With r2SCAN+D3(BJ), we obtain for C6H6N2O4S in Cc, monoclinic (external pressure of 3 GPa) (remark: doubtful) a harmonic mean of the directional hole effective masses of 2.277 m_e. Calculations on K2Ge2Se5 in P21/c, monoclinic with HISS (remark: doubtful) yield a harmonic mean of the directional hole effective masses of 2.348 m_e.